Q: What does r²SCAN give for Ta3Ir4Al in P4/mmm?
A: The rigidity modulus is 127 GPa and the tensile modulus is 332 GPa.

Task: estimate the r2SCAN+U+rVV10 result for Al2TeO6 in P42/mnm.
Answer: rigidity modulus 148 GPa and tensile modulus 366 GPa

Q: What does r²SCAN give for ZrFeCo in Imma?
A: The largest site-resolved magnetic moment is 2.56 μ_B, the net magnetization is 0.75 T, the unsigned degree of spin polarisation at E_F is 13 % and the E(lowest non-FM order) − E(FM) is 36 meV per magnetic atom.

Task: estimate the r2SCAN+rVV10 result for the Zr2CoP (100) surface in P21/m.
Answer: vacuum work function 4.02 eV

Q: What does r2SCAN+U give for SrAu2O4 in I41/a?
A: The volumetric mass density is 9.22 g/cc and the energy above the lowest-energy combination of other phases is -220 meV per atom.

Task: estimate the r²SCAN result for NaInSe2 in R-3m.
Answer: net spin moment 0.00 Bohr magnetons per atom

Q: What does r²SCAN give for Y3SnTe2 in C2/c?
A: The volume is 29.9 Å3/atom.

Task: estimate the the study of adsorption in BEEF-vdW (on RPBE's structures) result for the Zr5CuBi3 (10-10) surface in P63/mcm.
Answer: BEEF-vdW ensemble spread of the H* binding energy 0.08 eV

Task: estimate the r²SCAN result for ErZr3Ir2 in Pmc21.
Answer: rigidity modulus 35 GPa and tensile modulus 95 GPa

Task: estimate the the study of doping limits (r2SCAN+rVV10, against HSE06's band edges) result for Ca(N3)2 in Fddd.
Answer: CBM energy minus n-type Fermi-level pinning energy -0.07 eV and p-type Fermi-level pinning energy above the valence-band maximum 2.75 eV

Q: What does r²SCAN give for Y2MgIr2 in P4/mbm?
A: The specific surface energy of the easiest face in its most favourable termination is 0.96 J/m2.

Task: estimate the the study of adsorption in HSE06 (starting from r2SCAN's structures) result for the Sr5Rh14B10 (010) surface in Fmmm.
Answer: energy of adsorption of CO from the Heyd–Scuseria–Ernzerhof (HSE06) functional -2.822 eV

Task: estimate the DD-RSH-CAM with spin-orbit coupling result for Ba2CuO2Br in R-3m.
Answer: computed E_g 5.39 eV

Q: What does r²SCAN give for Cu2InAlTe4 in I-4?
A: The clamped-ion permittivity ε_∞ computed with the r2SCAN functional is 9.51.

Q: What does r2SCAN+U give for Sr3Ga2O6 in R-3c?
A: The rigidity modulus is 37 GPa and the tensile modulus is 98 GPa.

Q: What does r²SCAN give for ScZn2 in P6/mmm?
A: The bulk modulus is 86 GPa.